Computed values

Calculations on ordered Cs0.5Rb0.5BrF (I4mm) with HSE06 yield a volume of 29.9 Å³/atom.
Calculations on a (010)-oriented surface of TiNbNi (Ima2) (12.1 Å film) with optB86b-vdW yield a work function of 3.75 eV.